crystal; space group; case; functional; remark; result; measured
CrTi2ZrN4; R3m; (11-20) surface, 7.6 Å film; BLYP; -; "D(E) averaged from about 0.2 eV below to about 0.2 eV above EF 0.451 states/eV per atom; DOS spin polarization near EF -3.59 %; largest atomic spin magnetic moment 2.284 Bohr magnetons"; -
Y4SeS2; R-3m; Cl substituting for S, 1 in 8; r2SCAN+SOC; -; substitution energy 1.76 eV; -
Ba2MgBi2; Cmc2_1; (100) surface, 5.0 Å film; r²SCAN; -; electron affinity 1.50 eV; -
Fe2Sn13; P-1; -; GGA-PBEsol; -; heat of formation 0.02 eV/atom; -
A15 Nb3Sn; Pm-3n; -; SOGGA; -; D(E) averaged from about 0.4 eV below to about 0.4 eV above EF 1.188 states/eV per atom; -
Co2Ge3O8; C2/m; (100) surface, 14.3 Å film; HSE12s; doubtful: it includes the strain energy of another functional's geometry; E_surf 0.62 J/m^2; -
MnP-type NiSi; Pnma; (001) surface, 8.3 Å film; vdW-DF2; -; E_surf 1.34 J/m^2; -
Y6Co2Zn; Immm; Hf substitutional on Y (Hf_Y) (13-fold site), 1 in 24; PET-OMAD-S (machine-learned potential); -; substitution energy 0.30 eV; -
Sc6Ga2O; Fm-3m; neutral interstitial N (N_i), 36-atom cell; LDA; -; D(E) averaged from about 0.4 eV below to about 0.4 eV above EF 0.873 states/eV per atom; -
chalcopyrite CdGeP2; -; -; HSE; -; heat of formation -0.15 eV/atom; formation enthalpy = -97.2 kJ/mol
SrY2Te4; P2/m; neutral Sr-site vacancy (V_Sr), 28-atom cell, from the pure elements; GGA-PBEsol; -; formation energy E_f 4.72 eV; -
Pd2Te3Se; P2_1; neutral Te interstitial (Te_i), 24-atom cell; HSE; -; calculated energy gap between occupied and unoccupied states 0.000 eV; -